r2SCAN on HSE06 geometries predicts that C on Al's site next to Hf on Al's site in α-Al2O3 (R-3c) (charge +1, spin 1/2, about C3 symmetry) (remark: this charge is never the stable one) has a total spin population on the Al atoms of 0.04 electrons, a total spin population on the C atoms of 0.69 electrons, a total spin population on the Hf atoms of 0.00 electrons and a total spin population on the O atoms of 0.27 electrons.